Computed values

compound	symmetry	system	theory	remark	result	lab value
Ag10PtAu	Fmmm	-1.5% biaxial strain in the (100) plane	PBEsol	-	calculated band gap 0.00 eV	-
Ba3SrGa4Si4	P-6m2	-2.25% uniaxial strain along [0001]	PET-MAD-S 1.6 (machine-learned potential)	-	energy relative to the unstrained cell 3.621 meV/atom; uniaxial stress, positive in tension -1.985 GPa	-
Li2HfO3	Cmmm	-	HSE06	without LO-TO splitting	highest zone-center phonon 659 cm-1	-
tetragonal SnZn4Se5	I-4m2, tetragonal	-	PBEsol	-	volume 24.7 Å³/atom	-
monoclinic Ni2PtAu9	C2/m, monoclinic	-	PBEsol	-	density of states within about 0.4 eV of the Fermi level 0.690 states/eV per atom; shear modulus (Hill average) 35.57 GPa; Young's modulus (Hill average) 100.4 GPa; highest zone-centre vibration of the computed cell 209.5 cm⁻¹; energy of mixing from PtAu3 and NiAu3 in the R-3m structure 0.641 meV/atom; Poisson's ratio (Hill average) 0.410	-
ilmenite MgSnO3	-	-	r²SCAN	-	static dielectric constant 9.9	MgSnO3 (phase not stated): static permittivity 33 (ceramic, 293 K, at 1 MHz)
L12 TiIr3	-	(111) plane strained biaxially by -2%	PBEsol	-	lowest optical phonon at the zone centre (negative if imaginary) 136.4 cm⁻¹	-
cubic LiYPdGe	F-43m, cubic	-	r²SCAN	-	mean lattice thermal conductivity at 300 K 2.201 W/(m K); mean lattice thermal conductivity at 300 K with a single isotope of each element 2.240 W/(m K)	-
rhombohedral LaNi2Ge	R-3m, rhombohedral	-	PET-OMat-S (machine-learned potential)	-	formation energy -0.57 eV/atom	-
double perovskite Sr2AlTaO6	Fm-3m	-	r²SCAN+D3(BJ)-ATM	-	volume 11.7 Å³/atom	-
monoclinic ZnC4H4Se2S2	C2, monoclinic	-	PBEsol	doubtful	hole mass (harmonic mean over directions) 2.651 m_e	-
trigonal AlPSiS	P3m1, trigonal	-	rev-vdW-DF2	-	elastic constant C13 12.17 GPa; elastic constant C33 31.35 GPa; elastic constant C44 8.38 GPa; Poisson's ratio (Hill average) 0.244	-
tetragonal CaY2Au3	P4/mmm, tetragonal	-	rev-vdW-DF2	-	formation energy -0.90 eV/atom	-
tetragonal Mg4ZnSn	P4/mmm, tetragonal	-	PBEsol	-	lowest optical phonon at the zone centre (negative if imaginary) 89.36 cm⁻¹; resistivity from phonons at 300 K (in the basal plane) 9.630 μΩ cm; resistivity from phonons at 300 K (along c) 11.18 μΩ cm; electron-phonon coupling constant λ 0.251; electrons' mean free path at 300 K 17.55 nm	-
Be6ZnS2Se5	R3m	-	r²SCAN	-	calculated smallest direct gap 3.358 eV	-
Ti2Sn2Te3SSe4	P1	-	r²SCAN	-	mean distance from Te to its 2 nearest neighbours 2.689 Å	-
tetragonal NbTi2Mo5	I4/mmm, tetragonal	-	PET-OMAD-S (machine-learned potential)	without LO-TO splitting	highest zone-center phonon 289 cm-1	-
trigonal Ti3Nb3Al2C4	P3m1, trigonal	-	PBEsol	-	formation energy -0.76 eV/atom	-
tetragonal B2CTe	I-42d, tetragonal	-	HSE06	-	electron effective mass 0.26 m_e	-
CsKRb2Mg4Bi4	I4mm	on the lattice of CsKRb2Mg4Sb4	r²SCAN	-	mean distance to the nearest neighbour 3.210 Å; mean distance from the Bi site to its 4 nearest neighbours 2.974 Å	-
TaCu	P-6m2	-	LDA	-	density of states within about 0.2 eV of the Fermi level 0.624 states/eV per atom; mean Fermi velocity 4.917 10⁵ m/s; Drude plasma energy (mean over directions) 5.718 eV; Drude plasma energy (in the basal plane) 5.851 eV; Drude plasma energy (along c) 5.444 eV; resistivity times mean free path, ρλ (mean over directions) 9.025 10⁻¹⁶ Ω m²	-
CsRb2WO3F3	R3	-	r²SCAN	-	electron effective mass 3.03 m_e	-
Hg4As5P3	P1	-	PBEsol	-	volume 25.4 Å³/atom	-
antifluorite Mg2Si	-	uniaxially strained by +1.2% along [001]	WC	doubtful: the gap is so narrow that the bands may be crossed or inverted	calculated smallest direct gap 1.789 eV	unstrained Mg2Si (antifluorite, Fm-3m): smallest direct gap 2.27 eV (E0 transition at k = 0, tentative assignment, electroreflectance)